r2SCAN+rVV10 gives Sc1 Sr1 Te4 Y1 [No. 10] an electron occupation of the 4d subshell per yttrium atom of 1.9, an electron occupation of the 3d subshell per scandium atom of 1.7, an electron occupation of the 5s subshell per tellurium atom of 1.8, a centre of gravity of the occupied Te 5s states with respect to the top of the valence band of -10.62 eV, an electron occupation of the 5p subshell per tellurium atom of 4.8 and a centre of gravity of the occupied Te 5p states with respect to the top of the valence band of -2.20 eV. r2SCAN+U+rVV10 gives Cu2AsCl6 [C2/c] an electron occupation of the 3d subshell per copper atom of 9.6, a band center ε_3d − E_F of occupied Cu states of -2.78 eV, an electron occupation of the 4s subshell per arsenic atom of 1.6, a band center ε_4s − E_F of occupied As states of -9.17 eV, an electron occupation of the 4p subshell per arsenic atom of 2.2 and an electron occupation of the 3p subshell per chlorine atom of 5.4. r2SCAN gives Pd6In5Sn [Cmmm] an electron occupation of the 4d subshell per palladium atom of 9.4, a band center ε_4d − E_F of occupied Pd states of -3.35 eV, an electron occupation of the 5s subshell per indium atom of 1.0, a band center ε_5s − E_F of occupied In states of -6.64 eV, an electron occupation of the 5p subshell per indium atom of 2.1 and a band center ε_5p − E_F of occupied In states of -3.95 eV. r2SCAN+rVV10 gives Ba1 Mn1 Se4 Sn1 [No. 43] an electron occupation of the 5p subshell per barium atom of 6.0, a centre of gravity of the occupied Ba 5p states with respect to the top of the valence band of -12.36 eV, an electron occupation of the 3d subshell per manganese atom of 5.3, a centre of gravity of the occupied Mn 3d states with respect to the top of the valence band of -2.43 eV, an electron occupation of the 5s subshell per tin atom of 1.3 and a centre of gravity of the occupied Sn 5s states with respect to the top of the valence band of -7.89 eV.